1. Au2Cd3 [Cmcm], (001) surface: r2SCAN surface formation energy 0.67 J/m^2